First-principles data

orthorhombic Rb2HgTe2 (#72) was studied in r²SCAN+rVV10, where its atomic volume equals 41 Å³ per atom.